Computed values

When Y$_{2}$RuIn$_{3}$ (P6$_{3}$/mmc, #194) is calculated with DFT-r2SCAN, the Y 4d PDOS per atom integrated over occupied states is 2.0, the barycentre of the filled part of the Y 4d band referenced to the Fermi energy is -1.86 eV, the Ru 4d PDOS per atom integrated over occupied states is 7.5, the barycentre of the filled part of the Ru 4d band referenced to the Fermi energy is -1.58 eV, the In 5s PDOS per atom integrated over occupied states is 1.0 and the barycentre of the filled part of the In 5s band referenced to the Fermi energy is -6.15 eV.
We ran DFT-r2SCAN on TiCoPt$_{2}$ (P4/mmm, #123) (remark: metallic, and in good metals electrons carry most of the heat) and found that its B/G ratio is 1.81, its longitudinal sound velocity is 5.19 km s⁻¹, its transverse sound velocity is 2.93 km s⁻¹, its average sound velocity is 3.25 km s⁻¹, its Debye temperature is 402 K and its minimum lattice contribution to the thermal conductivity is 1.1 W/(m K).